Q: What does r2SCAN+rVV10 give for Ge4NiPd2 in R-3m, no. 166?
A: The density of electronic states g(E) within roughly 0.2 eV on either side of the Fermi level is 0.373 states/eV per atom.

Q: What does hybrid DFT (HSE06) give for a neutral Ac monovacancy in a sheet of AcBrFI (36-atom cell)?
A: The thickness d from the bottommost to the topmost atom is 5.050 Å, the mean radial displacement of the defect's first coordination shell (positive outward) is 0.455 Å and the max. displacement of host atoms is 2.390 Å.

Task: estimate the SOGGA11 result for a neutral P interstitial in BaFMnP in P4/nmm, no. 129 (32-atom cell).
Answer: density of electronic states g(E) within roughly 0.4 eV on either side of the Fermi level 0.592 states/eV per atom, spin polarisation near the Fermi level -50.30 % and highest spin magnetic moment among all atomic sites 1.357 μB

Task: estimate the hybrid DFT (HSE06) result for a neutral P-on-I antisite defect in Ba2IP in R-3m, no. 166 (28-atom cell).
Answer: calculated largest energy gap near the Fermi level 1.448 eV, total spin magnetic moment of the cell 2 μB and highest spin magnetic moment among all atomic sites 0.516 μB

Q: What does DFT-PBEsol give for FrLuSe2 (11-20) in R-3m, no. 166 (4.1 Å film)?
A: The surface energy per unit area is 0.32 J m-2.

Task: estimate the hybrid DFT (HSE06) result for Al5PtRh4 (110) in P4/mmm, no. 123 (6.2 Å film).
Answer: electron work function 4.79 eV

Task: estimate the DFT (r2SCAN) result for Au2PRbSe4 (010) in I222, no. 23 (12.0 Å film).
Answer: VBM depth below vacuum 5.38 eV

Task: estimate the OFR2 result for a neutral Bi-on-S antisite defect in AuBiOS in Cmme, no. 67 (32-atom cell).
Answer: density of electronic states g(E) within roughly 0.4 eV on either side of the Fermi level 0.163 states/eV per atom

Q: What does hybrid DFT (HSE06) give for Sn substituting for Ga in Ca5GaGe2 in I4/mcm, no. 140 (1 in 4) (remark: doubtful: the average over energy may be far from the value at the Fermi level itself, and can even change the other way)?
A: The density of electronic states g(E) within roughly 0.4 eV on either side of the Fermi level is 0.437 states/eV per atom.

Task: estimate the DFT (r2SCAN) result for W substituting for Si in Mg2O4Si in Cmc21, no. 36 (1 in 10) (remark: doubtful: the run may have ended in a false, metastable or unconverged electronic or spin state).
Answer: total spin magnetic moment of the cell 2 μB

Q: What does DFT (LDA) give for B2 AlPd?
A: The density of electronic states g(E) within roughly 0.4 eV on either side of the Fermi level is 0.315 states/eV per atom.

Q: What does DFT-PBEsol give for In6Sn (11-20) in R-3, no. 148 (14.0 Å film) (remark: doubtful)?
A: The density of electronic states g(E) within roughly 0.2 eV on either side of the Fermi level is 0.391 states/eV per atom.

Task: estimate the DFT-PBEsol result for Ga2In8AsP3Sb6 in Pm.
Answer: E_form -0.09 eV/atom

Q: What does hybrid DFT (HSE06) give for the (110) surface of TbPo in Fm-3m (9.0 Å film) (remark: doubtful)?
A: The density of electronic states g(E) within roughly 0.2 eV on either side of the Fermi level is 0.594 states/eV per atom.

Task: estimate the hybrid DFT (HSE06) result for SrBiF5 in C2/c.
Answer: E_form -3.15 eV/atom

Task: estimate the hybrid DFT (HSE06) result for Cd substituting for Au (site 1 of 3) in Au4In3MgSr2 in C222, no. 21 (1 in 12).
Answer: substitution energy 0.40 eV